[r2SCAN+U] orthorhombic molybdenum sesquioxide (Pbca, #61): magnetization M = 0.00 μB per atom
[r2SCAN+rVV10] monoclinic lanthanum orthoantimonate (P2_1/c, #14): magnetization M = 0.00 μB per atom